Relaxed structures from a DFT study of these cases:
- a 2-atom Bi cluster on bare β-Mo2N(001)
- a single Bi adatom on bare β-Mo2N(001)
- a 3-atom Bi cluster on bare β-Mo2N(001)
- a 4-atom Bi cluster on bare β-Mo2N(001)
- a 5-atom Bi cluster on bare β-Mo2N(001)
- a 6-atom Bi cluster on bare β-Mo2N(001)

They can include metastable forms and reference structures, such as a clean host or a free molecule. Learned potentials proposed many of the starting structures, and made any amorphous part.

A slab (Bi4Mo64N32, net moment 0.5 μB), relaxed in r2SCAN+rVV10 with the first 48 atoms held:
100
Lattice="12.0144 0 0 0 12.0144 0 0 0 24.9" pbc="T T F"
Mo 3.004 0 2
Mo 9.011 0 2
Mo 0 3.004 2
Mo 6.007 3.004 2
Mo 3.004 6.007 2
Mo 9.011 6.007 2
Mo 0 9.011 2
Mo 6.007 9.011 2
N 4.505 1.502 2.11
N 10.513 1.502 2.11
N 1.502 4.505 2.11
N 7.509 4.505 2.11
N 4.505 7.509 2.11
N 10.513 7.509 2.11
N 1.502 10.513 2.11
N 7.509 10.513 2.11
Mo 0 0 2.221
Mo 6.007 0 2.221
Mo 3.004 3.004 2.221
Mo 9.011 3.004 2.221
Mo 0 6.007 2.221
Mo 6.007 6.007 2.221
Mo 3.004 9.011 2.221
Mo 9.011 9.011 2.221
Mo 1.502 1.502 3.975
Mo 7.509 1.502 3.975
Mo 4.505 4.505 3.975
Mo 10.513 4.505 3.975
Mo 1.502 7.509 3.975
Mo 7.509 7.509 3.975
Mo 4.505 10.513 3.975
Mo 10.513 10.513 3.975
N 3.004 0 4.085
N 9.011 0 4.085
N 0 3.004 4.085
N 6.007 3.004 4.085
N 3.004 6.007 4.085
N 9.011 6.007 4.085
N 0 9.011 4.085
N 6.007 9.011 4.085
Mo 4.505 1.502 4.196
Mo 10.513 1.502 4.196
Mo 1.502 4.505 4.196
Mo 7.509 4.505 4.196
Mo 4.505 7.509 4.196
Mo 10.513 7.509 4.196
Mo 1.502 10.513 4.196
Mo 7.509 10.513 4.196
Mo 12.006 0.009 5.934
N 1.493 1.486 6.086
N 7.511 1.506 6.087
N 4.5 4.496 6.073
N 10.51 4.504 6.051
Mo -0.001 5.998 6.086
N 1.509 7.492 6.06
N 7.513 7.525 6.075
N 4.498 10.505 6.078
N 10.524 10.526 6.089
Mo 6.025 0.016 6.194
Mo 2.981 2.984 6.192
Mo 9.02 3.011 6.188
Mo 6 6.019 6.165
Mo 2.987 8.987 6.193
Mo 9.024 9.04 6.192
Mo 3.051 0.038 6.292
Mo 6 3.001 6.295
Mo 0.059 3.05 6.265
Mo 3.039 6.037 6.283
Mo 8.978 5.978 6.273
Mo 5.965 8.982 6.296
Mo 12.003 8.99 6.266
Mo 8.968 11.977 6.271
N 11.983 0.002 7.953
Mo 4.528 1.498 7.972
Mo 10.536 1.48 8.043
Mo 1.446 4.488 7.997
Mo 7.498 4.524 7.956
Mo 4.517 7.507 7.968
Mo 10.583 7.527 7.978
Mo 1.43 10.556 8.016
Mo 7.543 10.571 8.009
Mo 7.569 1.406 8.11
Mo 1.596 1.658 8.125
Mo 10.519 4.398 8.075
Mo 4.527 4.529 8.05
Mo 7.482 7.438 8.052
Mo 1.514 7.671 8.091
Mo 10.357 10.33 8.121
Mo 4.487 10.534 8.055
N 0.014 6.017 8.163
N 8.907 3.063 8.306
N 8.886 8.89 8.339
N 5.968 0 8.368
N 3.119 3.061 8.376
N 5.98 6.003 8.394
N 3.088 9.023 8.359
Bi 9.156 0.004 10.193
Bi 0.044 3.206 10.212
Bi 0.001 8.982 10.183
Bi 0.688 0.149 10.565

A slab (Bi4Mo64N32), relaxed in RPBE with the first 48 atoms held:
100
Lattice="12.0144 0 0 0 12.0144 0 0 0 24.9" pbc="T T F"
Mo 3.004 0 2
Mo 9.011 0 2
Mo 0 3.004 2
Mo 6.007 3.004 2
Mo 3.004 6.007 2
Mo 9.011 6.007 2
Mo 0 9.011 2
Mo 6.007 9.011 2
N 4.505 1.502 2.11
N 10.513 1.502 2.11
N 1.502 4.505 2.11
N 7.509 4.505 2.11
N 4.505 7.509 2.11
N 10.513 7.509 2.11
N 1.502 10.513 2.11
N 7.509 10.513 2.11
Mo 0 0 2.221
Mo 6.007 0 2.221
Mo 3.004 3.004 2.221
Mo 9.011 3.004 2.221
Mo 0 6.007 2.221
Mo 6.007 6.007 2.221
Mo 3.004 9.011 2.221
Mo 9.011 9.011 2.221
Mo 1.502 1.502 3.975
Mo 7.509 1.502 3.975
Mo 4.505 4.505 3.975
Mo 10.513 4.505 3.975
Mo 1.502 7.509 3.975
Mo 7.509 7.509 3.975
Mo 4.505 10.513 3.975
Mo 10.513 10.513 3.975
N 3.004 0 4.085
N 9.011 0 4.085
N 0 3.004 4.085
N 6.007 3.004 4.085
N 3.004 6.007 4.085
N 9.011 6.007 4.085
N 0 9.011 4.085
N 6.007 9.011 4.085
Mo 4.505 1.502 4.196
Mo 10.513 1.502 4.196
Mo 1.502 4.505 4.196
Mo 7.509 4.505 4.196
Mo 4.505 7.509 4.196
Mo 10.513 7.509 4.196
Mo 1.502 10.513 4.196
Mo 7.509 10.513 4.196
Mo -0.001 0 6.137
N 1.499 1.499 6.116
N 7.506 1.506 6.111
N 4.498 4.499 6.114
N 10.51 4.508 6.114
N 1.504 7.507 6.116
N 7.516 7.516 6.114
N 4.508 10.51 6.112
N 10.515 10.516 6.114
Mo 6.007 0.002 6.241
Mo 9.002 3.012 6.227
Mo -0.001 6.007 6.247
Mo 6.007 6.008 6.226
Mo 3.012 9.004 6.229
Mo 3.056 0.041 6.304
Mo 2.98 2.981 6.251
Mo 6.029 3.03 6.329
Mo 0.042 3.057 6.306
Mo 3.031 6.029 6.329
Mo 8.984 5.985 6.328
Mo 5.984 8.982 6.328
Mo 9.033 9.034 6.25
Mo 11.974 8.959 6.305
Mo 8.959 11.972 6.303
Mo 4.459 1.45 8.122
Mo 10.524 1.492 8.134
Mo 1.449 4.457 8.125
Mo 4.534 4.53 8.113
Mo 7.498 4.519 8.051
Mo 4.519 7.497 8.051
Mo 7.484 7.481 8.112
Mo 10.566 7.559 8.125
Mo 1.487 10.524 8.134
Mo 7.558 10.566 8.123
N 0 0.001 8.179
Mo 7.574 1.432 8.162
Mo 1.589 1.588 8.19
Mo 10.585 4.443 8.166
Mo 1.434 7.572 8.166
Mo 10.429 10.428 8.19
Mo 4.441 10.578 8.164
N 6.008 -0.001 8.396
N 3.081 3.08 8.428
N 8.94 3.075 8.366
N 0.001 6.008 8.404
N 3.075 8.938 8.368
N 8.934 8.935 8.427
N 6.007 6.007 8.497
Bi 9.085 0.031 10.315
Bi 11.983 2.925 10.315
Bi 0.033 9.091 10.315
Bi 2.936 11.977 10.309

A slab (Bi4Mo64N32), relaxed in r2SCAN+rVV10 with the first 48 atoms held:
100
Lattice="12.0144 0 0 0 12.0144 0 0 0 24.9" pbc="T T F"
Mo 3.004 0 2
Mo 9.011 0 2
Mo 0 3.004 2
Mo 6.007 3.004 2
Mo 3.004 6.007 2
Mo 9.011 6.007 2
Mo 0 9.011 2
Mo 6.007 9.011 2
N 4.505 1.502 2.11
N 10.513 1.502 2.11
N 1.502 4.505 2.11
N 7.509 4.505 2.11
N 4.505 7.509 2.11
N 10.513 7.509 2.11
N 1.502 10.513 2.11
N 7.509 10.513 2.11
Mo 0 0 2.221
Mo 6.007 0 2.221
Mo 3.004 3.004 2.221
Mo 9.011 3.004 2.221
Mo 0 6.007 2.221
Mo 6.007 6.007 2.221
Mo 3.004 9.011 2.221
Mo 9.011 9.011 2.221
Mo 1.502 1.502 3.975
Mo 7.509 1.502 3.975
Mo 4.505 4.505 3.975
Mo 10.513 4.505 3.975
Mo 1.502 7.509 3.975
Mo 7.509 7.509 3.975
Mo 4.505 10.513 3.975
Mo 10.513 10.513 3.975
N 3.004 0 4.085
N 9.011 0 4.085
N 0 3.004 4.085
N 6.007 3.004 4.085
N 3.004 6.007 4.085
N 9.011 6.007 4.085
N 0 9.011 4.085
N 6.007 9.011 4.085
Mo 4.505 1.502 4.196
Mo 10.513 1.502 4.196
Mo 1.502 4.505 4.196
Mo 7.509 4.505 4.196
Mo 4.505 7.509 4.196
Mo 10.513 7.509 4.196
Mo 1.502 10.513 4.196
Mo 7.509 10.513 4.196
Mo 12.002 0.012 6.101
N 1.492 1.497 6.062
N 7.517 1.504 6.061
Mo 9.023 2.991 6.102
N 4.488 4.505 6.081
N 10.507 4.495 6.062
N 1.502 7.492 6.08
N 7.506 7.523 6.08
N 4.519 10.509 6.08
N 10.515 10.521 6.062
Mo 6.041 0.007 6.189
Mo 2.969 2.997 6.189
Mo 5.989 6.026 6.182
Mo 12.008 5.972 6.189
Mo 3.022 8.992 6.182
Mo 9.017 9.045 6.189
Mo 6 3.004 6.29
Mo 0.052 3.055 6.27
Mo 3.023 6.027 6.306
Mo 9.008 6.011 6.291
Mo 0.001 9.004 6.29
Mo 5.985 8.989 6.307
Mo 3.008 12.011 6.291
Mo 8.956 11.96 6.269
Mo 7.514 4.498 7.949
Mo 1.494 10.518 7.949
Mo 4.505 1.501 7.965
Mo 10.512 1.502 8.044
Mo 1.477 4.481 8.025
Mo 4.505 7.508 7.967
Mo 10.512 7.508 7.965
Mo 7.534 10.537 8.025
Mo 7.466 1.408 8.089
Mo 1.546 1.595 8.089
Mo 4.578 4.495 8.06
Mo 10.607 4.549 8.089
Mo 7.518 7.437 8.06
Mo 1.493 7.581 8.06
Mo 4.434 10.521 8.06
Mo 10.42 10.468 8.089
N 8.951 3.063 8.168
N 0.059 11.955 8.168
N 3.083 3.037 8.34
N 0.033 6.086 8.34
N 8.977 8.932 8.34
N 5.928 11.981 8.34
N 5.996 6.018 8.391
N 3.014 9 8.391
Bi 9.056 0.044 10.096
Bi 11.97 2.959 10.095
Bi 9.513 0.554 13.06
Bi 11.462 2.507 13.06

A slab (Bi4Mo64N32), relaxed in RPBE with the first 48 atoms held:
100
Lattice="12.0144 0 0 0 12.0144 0 0 0 24.9" pbc="T T F"
Mo 3.004 0 2
Mo 9.011 0 2
Mo 0 3.004 2
Mo 6.007 3.004 2
Mo 3.004 6.007 2
Mo 9.011 6.007 2
Mo 0 9.011 2
Mo 6.007 9.011 2
N 4.505 1.502 2.11
N 10.513 1.502 2.11
N 1.502 4.505 2.11
N 7.509 4.505 2.11
N 4.505 7.509 2.11
N 10.513 7.509 2.11
N 1.502 10.513 2.11
N 7.509 10.513 2.11
Mo 0 0 2.221
Mo 6.007 0 2.221
Mo 3.004 3.004 2.221
Mo 9.011 3.004 2.221
Mo 0 6.007 2.221
Mo 6.007 6.007 2.221
Mo 3.004 9.011 2.221
Mo 9.011 9.011 2.221
Mo 1.502 1.502 3.975
Mo 7.509 1.502 3.975
Mo 4.505 4.505 3.975
Mo 10.513 4.505 3.975
Mo 1.502 7.509 3.975
Mo 7.509 7.509 3.975
Mo 4.505 10.513 3.975
Mo 10.513 10.513 3.975
N 3.004 0 4.085
N 9.011 0 4.085
N 0 3.004 4.085
N 6.007 3.004 4.085
N 3.004 6.007 4.085
N 9.011 6.007 4.085
N 0 9.011 4.085
N 6.007 9.011 4.085
Mo 4.505 1.502 4.196
Mo 10.513 1.502 4.196
Mo 1.502 4.505 4.196
Mo 7.509 4.505 4.196
Mo 4.505 7.509 4.196
Mo 10.513 7.509 4.196
Mo 1.502 10.513 4.196
Mo 7.509 10.513 4.196
N 1.494 1.502 6.112
N 7.516 1.502 6.112
N 4.496 4.506 6.128
N 10.513 4.498 6.112
N 1.503 7.499 6.128
N 7.508 7.519 6.128
N 4.515 10.512 6.128
N 10.512 10.52 6.112
Mo 11.998 0.017 6.221
Mo 9.027 2.987 6.221
Mo 5.996 6.018 6.246
Mo 3.015 9 6.246
Mo 3.011 -0.001 6.346
Mo 6.035 0.006 6.256
Mo 0.036 3.04 6.323
Mo 2.976 2.998 6.256
Mo 6 3.005 6.346
Mo 3.017 6.021 6.349
Mo 9.01 6.015 6.346
Mo 12.009 5.979 6.255
Mo 0.001 9.003 6.346
Mo 5.994 8.998 6.349
Mo 9.017 9.039 6.256
Mo 8.975 11.978 6.323
Mo 7.502 4.512 8.05
Mo 1.509 10.506 8.05
Mo 4.506 1.502 8.061
Mo 1.48 4.484 8.118
Mo 4.55 4.507 8.132
Mo 4.505 7.509 8.057
Mo 7.508 7.464 8.132
Mo 10.513 7.509 8.061
Mo 1.503 7.554 8.132
Mo 4.461 10.511 8.132
Mo 7.532 10.535 8.118
Mo 7.498 1.433 8.169
Mo 10.512 1.501 8.182
Mo 1.513 1.57 8.169
Mo 10.582 4.517 8.169
Mo 10.444 10.501 8.169
N 8.944 3.071 8.333
N 0.068 11.947 8.333
N 3.066 3.023 8.438
N 0.02 6.07 8.438
N 8.991 8.948 8.438
N 5.945 11.995 8.438
N 5.991 6.023 8.495
N 3.02 8.995 8.495
Bi 9.027 0.017 10.271
Bi 11.997 2.986 10.272
Bi 9.523 0.538 13.348
Bi 11.483 2.51 13.35

A slab (Bi5Mo64N32), relaxed in PBEsol with the first 48 atoms held:
101
Lattice="12.0144 0 0 0 12.0144 0 0 0 24.9" pbc="T T F"
Mo 3.004 0 2
Mo 9.011 0 2
Mo 0 3.004 2
Mo 6.007 3.004 2
Mo 3.004 6.007 2
Mo 9.011 6.007 2
Mo 0 9.011 2
Mo 6.007 9.011 2
N 4.505 1.502 2.11
N 10.513 1.502 2.11
N 1.502 4.505 2.11
N 7.509 4.505 2.11
N 4.505 7.509 2.11
N 10.513 7.509 2.11
N 1.502 10.513 2.11
N 7.509 10.513 2.11
Mo 0 0 2.221
Mo 6.007 0 2.221
Mo 3.004 3.004 2.221
Mo 9.011 3.004 2.221
Mo 0 6.007 2.221
Mo 6.007 6.007 2.221
Mo 3.004 9.011 2.221
Mo 9.011 9.011 2.221
Mo 1.502 1.502 3.975
Mo 7.509 1.502 3.975
Mo 4.505 4.505 3.975
Mo 10.513 4.505 3.975
Mo 1.502 7.509 3.975
Mo 7.509 7.509 3.975
Mo 4.505 10.513 3.975
Mo 10.513 10.513 3.975
N 3.004 0 4.085
N 9.011 0 4.085
N 0 3.004 4.085
N 6.007 3.004 4.085
N 3.004 6.007 4.085
N 9.011 6.007 4.085
N 0 9.011 4.085
N 6.007 9.011 4.085
Mo 4.505 1.502 4.196
Mo 10.513 1.502 4.196
Mo 1.502 4.505 4.196
Mo 7.509 4.505 4.196
Mo 4.505 7.509 4.196
Mo 10.513 7.509 4.196
Mo 1.502 10.513 4.196
Mo 7.509 10.513 4.196
N 7.503 1.501 6.049
N 4.516 4.508 6.05
N 10.515 4.505 6.042
N 1.504 7.499 6.044
Mo 9.015 9.016 5.981
N 4.507 10.52 6.028
N 1.497 1.496 6.051
Mo 3.006 3 6.139
Mo 9.004 3.004 6.123
N 7.519 7.52 6.086
Mo 2.999 9.016 6.094
N 10.511 10.509 6.059
Mo 3.038 0.033 6.245
Mo 6.002 0.005 6.175
Mo 9.025 0.022 6.236
Mo 0.026 3.026 6.245
Mo 0.019 5.988 6.155
Mo 2.975 5.971 6.238
Mo 6.032 6.024 6.179
Mo 8.951 5.961 6.243
Mo 5.977 8.989 6.241
Mo 0.05 9.051 6.223
Mo 11.998 11.996 6.163
Mo 5.977 2.974 6.251
Mo 4.49 1.519 7.946
Mo 1.52 4.483 7.938
Mo 1.53 1.53 8.014
Mo 10.463 1.484 7.968
Mo 4.477 4.489 8.014
Mo 7.569 4.539 7.999
Mo 10.485 4.585 8.047
Mo 4.497 7.537 7.961
Mo 10.51 7.522 7.987
N 9.05 9.002 7.986
Mo 1.465 10.449 7.982
Mo 7.573 10.458 8.046
Mo 7.532 1.41 8.064
Mo 7.384 7.413 8.125
Mo 1.411 7.532 8.05
Mo 4.575 10.518 8.057
Mo 10.643 10.639 8.08
N 9.009 3.004 8.211
N 2.989 9.015 8.162
N 0.088 0.095 8.289
N 5.946 0.055 8.283
N 3.009 3.004 8.337
N 0.069 5.93 8.261
N 5.922 5.925 8.303
Bi 9.036 0.038 10.133
Bi 9.038 5.991 10.142
Bi 11.967 8.991 10.101
Bi 5.298 8.923 10.288
Bi 8.183 9.039 10.735

A slab (Bi5Mo64N32), relaxed in PBEsol with the first 48 atoms held:
101
Lattice="12.0144 0 0 0 12.0144 0 0 0 24.9" pbc="T T F"
Mo 3.004 0 2
Mo 9.011 0 2
Mo 0 3.004 2
Mo 6.007 3.004 2
Mo 3.004 6.007 2
Mo 9.011 6.007 2
Mo 0 9.011 2
Mo 6.007 9.011 2
N 4.505 1.502 2.11
N 10.513 1.502 2.11
N 1.502 4.505 2.11
N 7.509 4.505 2.11
N 4.505 7.509 2.11
N 10.513 7.509 2.11
N 1.502 10.513 2.11
N 7.509 10.513 2.11
Mo 0 0 2.221
Mo 6.007 0 2.221
Mo 3.004 3.004 2.221
Mo 9.011 3.004 2.221
Mo 0 6.007 2.221
Mo 6.007 6.007 2.221
Mo 3.004 9.011 2.221
Mo 9.011 9.011 2.221
Mo 1.502 1.502 3.975
Mo 7.509 1.502 3.975
Mo 4.505 4.505 3.975
Mo 10.513 4.505 3.975
Mo 1.502 7.509 3.975
Mo 7.509 7.509 3.975
Mo 4.505 10.513 3.975
Mo 10.513 10.513 3.975
N 3.004 0 4.085
N 9.011 0 4.085
N 0 3.004 4.085
N 6.007 3.004 4.085
N 3.004 6.007 4.085
N 9.011 6.007 4.085
N 0 9.011 4.085
N 6.007 9.011 4.085
Mo 4.505 1.502 4.196
Mo 10.513 1.502 4.196
Mo 1.502 4.505 4.196
Mo 7.509 4.505 4.196
Mo 4.505 7.509 4.196
Mo 10.513 7.509 4.196
Mo 1.502 10.513 4.196
Mo 7.509 10.513 4.196
N 7.504 1.502 6.043
N 10.518 4.505 6.042
N 1.502 7.504 6.042
Mo 9.011 9.011 5.984
N 4.505 10.518 6.043
N 1.496 1.496 6.053
Mo 3.003 3.004 6.142
Mo 9.011 3.004 6.124
N 4.511 4.511 6.053
N 7.517 7.517 6.079
Mo 3.004 9.011 6.124
N 10.505 10.505 6.079
Mo 3.031 0.028 6.247
Mo 6.007 0 6.166
Mo 9.046 0.04 6.235
Mo 0.028 3.03 6.247
Mo 5.979 2.977 6.247
Mo 0 6.007 6.166
Mo 2.977 5.98 6.246
Mo 6.028 6.028 6.17
Mo 8.976 5.967 6.235
Mo 0.04 9.046 6.235
Mo 5.967 8.976 6.235
Mo 11.994 11.994 6.17
Mo 4.49 1.518 7.937
Mo 1.518 4.49 7.937
Mo 1.536 1.537 8.014
Mo 10.46 1.48 7.971
Mo 4.471 4.471 8.014
Mo 7.562 4.527 7.971
Mo 10.486 7.536 8.034
Mo 4.527 7.562 7.971
N 9.011 9.011 7.982
Mo 1.48 10.46 7.971
Mo 7.536 10.486 8.036
Mo 7.542 1.423 8.053
Mo 10.48 4.585 8.053
Mo 7.364 7.364 8.103
Mo 1.423 7.542 8.053
Mo 4.585 10.48 8.053
Mo 10.658 10.658 8.103
N 9.011 3.003 8.209
N 3.004 9.011 8.209
N 0.103 0.103 8.297
N 5.938 0.07 8.267
N 3.004 3.004 8.348
N 0.07 5.938 8.266
N 5.905 5.905 8.297
Bi 9.037 0.116 10.154
Bi 8.985 5.89 10.154
Bi 0.115 9.036 10.154
Bi 5.889 8.985 10.154
Bi 9.008 9.01 10.658

A slab (Bi5Mo64N32), relaxed in PBEsol with the first 48 atoms held:
101
Lattice="12.0144 0 0 0 12.0144 0 0 0 24.9" pbc="T T F"
Mo 3.004 0 2
Mo 9.011 0 2
Mo 0 3.004 2
Mo 6.007 3.004 2
Mo 3.004 6.007 2
Mo 9.011 6.007 2
Mo 0 9.011 2
Mo 6.007 9.011 2
N 4.505 1.502 2.11
N 10.513 1.502 2.11
N 1.502 4.505 2.11
N 7.509 4.505 2.11
N 4.505 7.509 2.11
N 10.513 7.509 2.11
N 1.502 10.513 2.11
N 7.509 10.513 2.11
Mo 0 0 2.221
Mo 6.007 0 2.221
Mo 3.004 3.004 2.221
Mo 9.011 3.004 2.221
Mo 0 6.007 2.221
Mo 6.007 6.007 2.221
Mo 3.004 9.011 2.221
Mo 9.011 9.011 2.221
Mo 1.502 1.502 3.975
Mo 7.509 1.502 3.975
Mo 4.505 4.505 3.975
Mo 10.513 4.505 3.975
Mo 1.502 7.509 3.975
Mo 7.509 7.509 3.975
Mo 4.505 10.513 3.975
Mo 10.513 10.513 3.975
N 3.004 0 4.085
N 9.011 0 4.085
N 0 3.004 4.085
N 6.007 3.004 4.085
N 3.004 6.007 4.085
N 9.011 6.007 4.085
N 0 9.011 4.085
N 6.007 9.011 4.085
Mo 4.505 1.502 4.196
Mo 10.513 1.502 4.196
Mo 1.502 4.505 4.196
Mo 7.509 4.505 4.196
Mo 4.505 7.509 4.196
Mo 10.513 7.509 4.196
Mo 1.502 10.513 4.196
Mo 7.509 10.513 4.196
N 1.502 1.495 6.045
Mo 9.013 3.004 5.987
N 4.506 4.51 6.04
N 7.504 7.509 6.042
N 10.519 10.511 6.042
N 7.518 1.51 6.08
Mo 3.002 3.003 6.127
N 10.506 4.499 6.074
N 1.496 7.503 6.053
Mo 3.003 9.011 6.143
Mo 9.01 9.011 6.126
N 4.511 10.518 6.053
Mo 6.029 0.021 6.172
Mo 0.04 3.039 6.234
Mo 5.968 2.969 6.234
Mo 3.033 6.036 6.247
Mo 6.01 6.006 6.163
Mo 9.043 6.046 6.233
Mo 11.995 5.987 6.167
Mo 0.028 9.037 6.247
Mo 5.978 8.983 6.247
Mo 0.003 12.013 6.164
Mo 2.978 11.987 6.248
Mo 8.973 11.972 6.234
Mo 4.49 7.524 7.939
Mo 1.516 10.498 7.939
Mo 10.493 1.522 8.027
Mo 4.524 1.551 7.969
N 9.016 3 7.984
Mo 1.476 4.454 7.973
Mo 7.539 4.476 8.039
Mo 1.538 7.545 8.014
Mo 10.463 7.487 7.969
Mo 4.472 10.479 8.015
Mo 7.561 10.536 7.974
Mo 7.367 1.364 8.105
Mo 1.424 1.543 8.054
Mo 4.58 4.474 8.051
Mo 10.656 4.65 8.098
Mo 7.545 7.433 8.053
Mo 10.476 10.589 8.052
N 3.002 3.006 8.214
N 9.012 9.011 8.213
N 0.102 6.109 8.294
N 5.938 6.076 8.262
N 3.005 9.012 8.348
N 0.07 11.945 8.264
N 5.907 11.914 8.299
Bi 0.074 3.023 10.146
Bi 5.844 2.973 10.16
Bi 9.035 6.116 10.152
Bi 8.986 11.892 10.155
Bi 8.902 2.998 10.658

A slab (Bi5Mo64N32), relaxed in PBEsol with the first 48 atoms held:
101
Lattice="12.0144 0 0 0 12.0144 0 0 0 24.9" pbc="T T F"
Mo 3.004 0 2
Mo 9.011 0 2
Mo 0 3.004 2
Mo 6.007 3.004 2
Mo 3.004 6.007 2
Mo 9.011 6.007 2
Mo 0 9.011 2
Mo 6.007 9.011 2
N 4.505 1.502 2.11
N 10.513 1.502 2.11
N 1.502 4.505 2.11
N 7.509 4.505 2.11
N 4.505 7.509 2.11
N 10.513 7.509 2.11
N 1.502 10.513 2.11
N 7.509 10.513 2.11
Mo 0 0 2.221
Mo 6.007 0 2.221
Mo 3.004 3.004 2.221
Mo 9.011 3.004 2.221
Mo 0 6.007 2.221
Mo 6.007 6.007 2.221
Mo 3.004 9.011 2.221
Mo 9.011 9.011 2.221
Mo 1.502 1.502 3.975
Mo 7.509 1.502 3.975
Mo 4.505 4.505 3.975
Mo 10.513 4.505 3.975
Mo 1.502 7.509 3.975
Mo 7.509 7.509 3.975
Mo 4.505 10.513 3.975
Mo 10.513 10.513 3.975
N 3.004 0 4.085
N 9.011 0 4.085
N 0 3.004 4.085
N 6.007 3.004 4.085
N 3.004 6.007 4.085
N 9.011 6.007 4.085
N 0 9.011 4.085
N 6.007 9.011 4.085
Mo 4.505 1.502 4.196
Mo 10.513 1.502 4.196
Mo 1.502 4.505 4.196
Mo 7.509 4.505 4.196
Mo 4.505 7.509 4.196
Mo 10.513 7.509 4.196
Mo 1.502 10.513 4.196
Mo 7.509 10.513 4.196
Mo 12.012 0.014 5.953
N 1.501 1.503 6.043
N 10.51 10.515 6.033
N 7.517 1.492 6.066
N 4.508 4.488 6.064
N 10.507 4.506 6.054
Mo 0.016 6.004 6.088
N 1.505 7.508 6.058
N 7.502 7.51 6.059
Mo 2.999 9 6.089
N 4.504 10.518 6.055
Mo 3.018 2.987 6.18
Mo 9.033 3.004 6.172
Mo 6.004 5.981 6.153
Mo 9.014 9.03 6.167
Mo 6.003 11.995 6.175
Mo 3.013 0.008 6.271
Mo 6.022 2.986 6.265
Mo 11.993 2.976 6.259
Mo 2.999 6.008 6.268
Mo 8.991 5.987 6.26
Mo 6.031 9.029 6.264
Mo 11.99 9.012 6.274
Mo 9.014 12 6.271
Mo 4.53 1.489 7.945
Mo 10.517 1.493 7.936
Mo 7.516 4.493 7.944
N 12.005 0.041 7.953
Mo 1.536 1.539 8.031
Mo 7.512 1.502 8.032
Mo 10.47 4.444 8.033
Mo 1.564 4.535 7.977
Mo 4.483 7.432 7.981
Mo 7.522 7.518 8.026
Mo 10.525 7.511 7.966
Mo 1.459 10.517 8.014
Mo 7.492 10.495 7.953
Mo 4.554 10.554 8.036
Mo 4.471 4.544 8.068
N 11.998 5.922 8.123
Mo 1.498 7.524 8.13
N 3.1 9.01 8.114
Mo 10.474 10.457 8.06
N 3.059 2.952 8.313
N 8.99 2.977 8.348
N 6.085 5.976 8.287
N 8.977 9.011 8.328
N 6.042 0.009 8.353
Bi 2.983 5.969 10.143
Bi 11.702 11.5 10.481
Bi 11.582 7.159 10.613
Bi 2.092 9.28 10.646
Bi 11.83 9.374 12.613

A slab (Bi5Mo64N32, net moment 0.2 μB), relaxed in r2SCAN+rVV10 with the first 48 atoms held:
101
Lattice="12.0144 0 0 0 12.0144 0 0 0 24.9" pbc="T T F"
Mo 3.004 0 2
Mo 9.011 0 2
Mo 0 3.004 2
Mo 6.007 3.004 2
Mo 3.004 6.007 2
Mo 9.011 6.007 2
Mo 0 9.011 2
Mo 6.007 9.011 2
N 4.505 1.502 2.11
N 10.513 1.502 2.11
N 1.502 4.505 2.11
N 7.509 4.505 2.11
N 4.505 7.509 2.11
N 10.513 7.509 2.11
N 1.502 10.513 2.11
N 7.509 10.513 2.11
Mo 0 0 2.221
Mo 6.007 0 2.221
Mo 3.004 3.004 2.221
Mo 9.011 3.004 2.221
Mo 0 6.007 2.221
Mo 6.007 6.007 2.221
Mo 3.004 9.011 2.221
Mo 9.011 9.011 2.221
Mo 1.502 1.502 3.975
Mo 7.509 1.502 3.975
Mo 4.505 4.505 3.975
Mo 10.513 4.505 3.975
Mo 1.502 7.509 3.975
Mo 7.509 7.509 3.975
Mo 4.505 10.513 3.975
Mo 10.513 10.513 3.975
N 3.004 0 4.085
N 9.011 0 4.085
N 0 3.004 4.085
N 6.007 3.004 4.085
N 3.004 6.007 4.085
N 9.011 6.007 4.085
N 0 9.011 4.085
N 6.007 9.011 4.085
Mo 4.505 1.502 4.196
Mo 10.513 1.502 4.196
Mo 1.502 4.505 4.196
Mo 7.509 4.505 4.196
Mo 4.505 7.509 4.196
Mo 10.513 7.509 4.196
Mo 1.502 10.513 4.196
Mo 7.509 10.513 4.196
Mo 9.011 9.011 5.961
N 1.492 1.492 6.068
N 7.5 1.501 6.057
Mo 9.009 3.003 6.082
N 4.514 4.514 6.068
N 10.518 4.502 6.058
N 1.501 7.5 6.057
N 7.523 7.522 6.106
Mo 3.003 9.01 6.083
N 4.503 10.518 6.058
N 10.498 10.498 6.106
Mo 3.004 3.004 6.156
Mo 6.029 6.029 6.191
Mo 12.012 6.008 6.2
Mo 6.008 12.012 6.2
Mo 11.993 11.993 6.19
Mo 3.033 0.029 6.276
Mo 9.053 0.047 6.265
Mo 0.029 3.033 6.276
Mo 5.977 2.974 6.276
Mo 2.974 5.977 6.277
Mo 8.967 5.958 6.265
Mo 5.958 8.966 6.265
Mo 0.048 9.053 6.265
Mo 1.541 1.541 8.041
Mo 4.486 1.523 7.956
Mo 10.444 1.486 7.984
Mo 1.524 4.486 7.956
Mo 4.468 4.468 8.042
Mo 7.58 4.523 7.984
Mo 4.523 7.579 7.985
N 9.012 9.013 7.979
Mo 1.486 10.444 7.984
Mo 7.522 1.38 8.086
Mo 10.504 4.632 8.087
Mo 7.336 7.336 8.138
Mo 1.381 7.522 8.086
Mo 10.47 7.555 8.072
Mo 4.631 10.502 8.087
Mo 7.554 10.47 8.071
Mo 10.688 10.688 8.137
N 9.012 3.005 8.172
N 3.005 9.012 8.173
N 0.125 0.125 8.338
N 5.936 0.073 8.332
N 0.074 5.936 8.332
N 5.884 5.884 8.34
N 3.004 3.004 8.396
Bi 9.044 0.133 10.207
Bi 8.978 5.87 10.209
Bi 0.136 9.045 10.208
Bi 5.873 8.978 10.209
Bi 9.011 9.003 10.719
